{"formula": "In2PbFeCl6", "sg": "R-3", "xc": "MACE-MPA-0 (machine-learned potential)", "cell volume per atom [Å³/atom]": 29.4}
{"formula": "Li2CdIn", "sg": "F-43m", "xc": "DFT-LDA", "cell volume per atom [Å³/atom]": 17.4}
{"formula": "MgInSnSb", "sg": "P4mm", "case": "+1.5% uniaxial strain along [001]", "xc": "r²SCAN", "cell volume per atom [Å³/atom]": 25.8}
{"formula": "Mg2HfZrRh2Ga2", "sg": "Fmm2", "xc": "PET-MAD-S 1.6 (machine-learned potential)", "cell volume per atom [Å³/atom]": 17.3}
{"formula": "Pb2CdSnS4", "sg": "P4/mmm", "xc": "PET-MAD-S 1.6 (machine-learned potential)", "cell volume per atom [Å³/atom]": 24.8}
{"formula": "benitoite-type BaSi4O9", "xc": "GGA-PBEsol", "cell volume per atom [Å³/atom]": 12.3}
{"formula": "TaNi2Pd", "sg": "Pmmn", "xc": "PET-OMat-S (machine-learned potential)", "cell volume per atom [Å³/atom]": 13.4}
{"formula": "Cd4SnTe5", "sg": "Imm2", "xc": "GGA-PBEsol", "cell volume per atom [Å³/atom]": 36.2}